Simulation summary

r2SCAN run on FeIr3O8 [Immm] finished: magnetic moment = 0.3 μB per atom
r2SCAN run on Ti5Bi4 [I4/m] finished: magnetic moment = 0.6 μB per atom
r2SCAN run on Nd2Ir [Pnma] (remark: 4f moments left out) finished: magnetic moment = 0.0 μB per atom
r2SCAN+rVV10 run on SrCaYBiO6 [P-1] finished: magnetic moment = 0.0 μB per atom
HSE06+D3 run on orthorhombic NaSi2N3 [Cmc21, No. 36] finished: magnetic moment = 0.0 μB per atom
r2SCAN+rVV10 run on CaGe2Cl6 [P21/c] finished: magnetic moment = 0.0 μB per atom
r2SCAN run on rhombohedral titanium niobium carbide TiNbC2 [R-3m, No. 166] finished: magnetic moment = 0.0 μB per atom
r2SCAN+rVV10 run on α-Bi2O2(SeO3) [Aem2] finished: magnetic moment = 0.0 μB per atom